{"formula": "TaNbC2", "sg": "P-6m2", "case": "neutral C vacancy (next to 3 Nb and 2 Ta), 32-atom cell, from the pure elements", "xc": "PET-OMAD-S (machine-learned potential)", "formation energy [eV]": 1.5}
{"formula": "Ti3Sr2BaO9", "sg": "P4/mmm", "case": "neutral interstitial O, supercell size: 30 atoms, reference: pure elements", "xc": "SevenNet-l3i5 (machine-learned potential)", "remark": "doubtful: the cell's symmetry or starting geometry may have kept it from a lower structure", "formation energy [eV]": 4.4}